Computed values

## Sr2NiGe (space group R3m)
r2SCAN+rVV10 results
unscreened Drude plasma energy: 2.94 eV
smallest eigenvalue of the unscreened plasma frequency tensor: 1.03 eV
lowest plasmon excitation energy: 10.77 eV
Q_LSP (−ε′/ε″) at 633 nm: 0.79
αs (opaque sample): 44 %
fraction of daylight transmitted by a 10-nm-thick film: 55 %

## TaNb6Ga (space group Pm-3)
DFT-r2SCAN results
B0: 177 GPa

## TbAl (space group Pbcm)
DFT-r2SCAN results
bare plasma frequency ωpl: 2.16 eV
√⟨v_F²⟩: 2.87 ×10⁵ m/s
bulk resistivity × electron mean free path: 33.2 ×10⁻¹⁶ Ω m²
minimum plasma energy ħω_p: 1.51 eV
maximum plasma frequency: 2.76 eV
electrical resistivity times electron mean free path (ρ·λ) for transport along the best axis: 22.2 ×10⁻¹⁶ Ω m²

## La6Sb2TeS3 (space group C2/m)
r2SCAN+rVV10 results
real dielectric function ε1(633 nm): 4.1
imaginary part of the dielectric function at 633 nm: 4.6

## Sc2MgZrN (space group P4/mmm)
DFT-r2SCAN results
absolute value of the nuclear quadrupole coupling constant of magnesium: 0.727 MHz
highest-frequency Mg NQR line: 0.218 MHz
Vzz at the Zr nucleus: -15.4 ×10²¹ V/m²
electric field gradient asymmetry η at the zirconium nucleus: 0.00
absolute value of the nuclear quadrupole coupling constant of zirconium: 65.4 MHz
highest-frequency Zr NQR line: 19.6 MHz

## K2LiF4 (space group C2/m)
DFT-r2SCAN results
magnetization: 0.12 T
spin polarization at the Fermi level: -100 %

## Co2Mn3Cr(PO4)6 (space group P1)
r2SCAN+U results
magnetization: 0.19 T

## TlHgCoCl5 (space group C2/c)
r2SCAN+U+rVV10 results
Vzz at the Tl nucleus: 8.15 ×10²¹ V/m²
electric field gradient asymmetry η at the thallium nucleus: 0.30
Vzz at the Co nucleus: -2.05 ×10²¹ V/m²
electric field gradient asymmetry η at the cobalt nucleus: 0.72
absolute value of the nuclear quadrupole coupling constant of cobalt: 20.8 MHz
highest-frequency Co NQR line: 4.22 MHz

## Y6Bi3SbTe2 (space group C2/m)
r2SCAN+rVV10 results
mean energy of the filled tellurium 5p states measured from the Fermi level: -4.44 eV

## Au7Ga3Sn (space group C2/m)
DFT-r2SCAN results
interband part of Im ε(ω) at a photon energy of 0.5 eV: 96
interband part of Im ε(ω) at a photon energy of 0.75 eV: 63
interband part of Im ε(ω) at a photon energy of 1 eV: 47
interband part of Im ε(ω) at a photon energy of 1.25 eV: 35
interband part of Im ε(ω) at a photon energy of 1.5 eV: 32
interband part of Im ε(ω) at a photon energy of 2 eV: 25

## RbAgRuBr6 (space group C2)
r2SCAN+rVV10 shifted to the HSE06 gap results
computed absorption onset energy minus bandgap: 0.05 eV
energy at which direct absorption first reaches 10 per micrometre: 1.51 eV
589 nm absorption coefficient due to k-conserving transitions: 2.0 per μm
theoretical maximum power conversion efficiency of a 0.5 μm thick solar cell from direct absorption: 30.2 %

## HfFeH3 (space group Cmcm)
DFT-HSE06 results
computed electronic band gap: 0.91 eV

## MnSbS2Cl (space group Pnma)
r2SCAN+rVV10 results
abs(m_spin) on Mn (SOC): 4.31 Bohr magnetons

## ScTeSe4 (space group C2/m)
r2SCAN+rVV10 results
interband part of Im ε(ω) at a photon energy of 3 eV: 17
interband part of Im ε(ω) at a photon energy of 5 eV: 9.5

## Rb3VTe2S2 (space group Fmm2)
r2SCAN with spin–orbit coupling results
spin-orbit-induced spin splitting in the valence band: 15 meV
linear spin-splitting coefficient for holes: 0.08 eV Å
CB spin splitting: 0.00 meV
spin-splitting parameter α of the conduction band: 0.07 eV Å

## V4Ir2CN (space group P-3m1)
DFT-r2SCAN results
interband part of Im ε(ω) at a photon energy of 0.5 eV: 81
interband part of Im ε(ω) at a photon energy of 0.75 eV: 53
interband part of Im ε(ω) at a photon energy of 1 eV: 52
interband part of Im ε(ω) at a photon energy of 1.25 eV: 46
interband part of Im ε(ω) at a photon energy of 1.5 eV: 39
interband part of Im ε(ω) at a photon energy of 2 eV: 43

## HfTiTe3 (space group P21/m)
r2SCAN+rVV10 results
closest Ti–Te contact distance: 2.70 Å
closest Hf–Te contact distance: 2.84 Å

## Mg3TiPt2 (space group Fd-3m)
DFT-r2SCAN results
density of states at the Fermi energy including spin-orbit interaction: 0.48 per eV per atom
cohesion energy calculated with SO coupling: 4.11 eV/atom

## Ba3In4Bi4 (space group Immm)
r2SCAN+rVV10 results
volume-normalized absorption cross section of a small nanosphere in water (400–700 nm): 14 μm²/μm³
volume-normalized absorption cross section of a small nanosphere in water (700–1350 nm): 5.4 μm²/μm³

## Y2MgIr5B2 (space group P4/mbm)
DFT-r2SCAN results
formation energy per atom: -0.76 eV/atom

## VW6Mo (space group Cmmm)
DFT-r2SCAN results
modulus of rigidity: 144 GPa
Young's modulus: 371 GPa
Poisson coefficient: 0.29
D_calc: 16.7 g/cm^3
bulk modulus: 300 GPa
universal anisotropy index (5G_V/GR + KV/KR − 6): 0.07

## La3Ni2Ge7 (space group Cmmm)
DFT-r2SCAN results
reflectivity (450 nm): 52 %
reflectivity (550 nm): 54 %
reflectivity (633 nm): 59 %
reflectivity (650 nm): 60 %

## CuRuO3 (space group Im-3)
DFT-r2SCAN results
magnetization M: 0.30 μB per atom

## Tl2LaBiSe4 (space group P2/m)
r2SCAN+rVV10 results
Vzz at the La nucleus: 3.72 ×10²¹ V/m²
electric field gradient asymmetry η at the lanthanum nucleus: 0.03
absolute value of the nuclear quadrupole coupling constant of lanthanum: 18.5 MHz
highest-frequency La NQR line: 3.97 MHz
Vzz at the Bi nucleus: 5.31 ×10²¹ V/m²
electric field gradient asymmetry η at the bismuth nucleus: 0.80

## AlThI (space group P-3m1)
r2SCAN+rVV10 results
formation energy per atom: -0.92 eV/atom

## La3Fe3Ga (space group Cmcm)
DFT-r2SCAN results
magnetization M: 0.00 μB per atom

## Li3CmSe3 (space group R-3)
DFT-r2SCAN results
average Bader volume per Li atom: 3.9 Å^3
⟨V_Bader⟩(Cm): 20.6 Å^3
average Bader volume per Se atom: 42.3 Å^3

## EuGa2O(BO3)2 (space group C2)
DFT-r2SCAN results
magnetization: 0.48 T
spin polarization at the Fermi level: 84 %

## C9H3Cl3N4O5 (space group P2_1)
r2SCAN+rVV10 results
mh* along b: 7.2 mₑ
c-axis hole effective mass: 7.4 mₑ
mh* normal to the bc plane: 31 mₑ

## MgZnIn (space group P6_3/mmc)
DFT-r2SCAN results
3d-projected electron count per Zn site in the occupied bands: 10
mean energy of the filled zinc 3d states measured from the Fermi level: -7.80 eV
5s-projected electron count per In site in the occupied bands: 1.6
mean energy of the filled indium 5s states measured from the Fermi level: -5.71 eV
5p-projected electron count per In site in the occupied bands: 3.1
mean energy of the filled indium 5p states measured from the Fermi level: -3.19 eV

## GdMoC2 (space group Pnma)
DFT-r2SCAN results
average Bader volume per Gd atom: 14.7 Å^3
average Bader volume per Mo atom: 12.6 Å^3
average Bader volume per C atom: 12.9 Å^3

## BaF (space group R-3m)
DFT-r2SCAN results
reflectivity (450 nm): 45 %
reflectivity (550 nm): 63 %
reflectivity (633 nm): 55 %
reflectivity (650 nm): 52 %